Calculated properties

SnMgSr (space group Pnma, #62), (100) surface plane, thickness t = 8.1 Å | r2SCAN+rVV10 | electron affinity 4.1 eV
BaSe₃ (barium triselenide) (space group Cmcm, #63), (001) surface plane, thickness t = 11.7 Å | vdW-DF3-opt1 | electron affinity 4.1 eV
ZnSnAsSb (space group Cc), (010) surface, 8.6 Å film | PBEsol | electron affinity 4.4 eV
GaS (gallium monosulfide) (space group C2/m, #12), two-dimensional structure, 3L | HSE06+D3(BJ) | electron affinity 3.4 eV
RbCl2F (space group P4/mmm), (110) surface, 16.8 Å film | WC | electron affinity 3.8 eV
ZnCd₂SeTe₂ (space group Cm, #8), (010) surface plane, thickness t = 4.4 Å | r2SCAN | electron affinity 3.3 eV
RuPSe (space group P2₁/c, #14), (010) surface plane, thickness t = 11.8 Å | sX-LDA | electron affinity 5.0 eV
Gd2S3-type yttrium(III) oxide, (001) surface plane, thickness t = 12.8 Å | PBEsol | electron affinity 1.6 eV; vs measured: Y2O3 (Ia-3): electron affinity = 1.84 eV
ThNCl (thorium nitride chloride) (space group P4/nmm, #129), (100) surface plane, thickness t = 12.1 Å | r2SCAN | electron affinity 1.8 eV
W2SeTe3 (space group Cm), sheet, 2 layers | rVV10 (remark: doubtful) | electron affinity 3.7 eV
Sr2HgGe (space group Fm-3m), (110) surface, 5.5 Å film | HSE06 | electron affinity 2.7 eV
InSeO₃F (space group P-1, #2), (001) surface plane, thickness t = 19.6 Å | PBEsol | electron affinity 4.1 eV
Al₂GeS (space group I-42d, #122), (110) surface plane, thickness t = 3.9 Å | WC | electron affinity 3.8 eV
In2PSb, (110) film, about 9 Å thick, with N for the outermost P | PBEsol | electron affinity 4.2 eV
TlRbCsSb (space group Imm2, #44), (010) surface plane, thickness t = 9.3 Å | HSEsol | electron affinity 2.0 eV
MgH2OCl2 (space group Pnma), (001) surface, 11.3 Å film | v2-sregTM | electron affinity 3.0 eV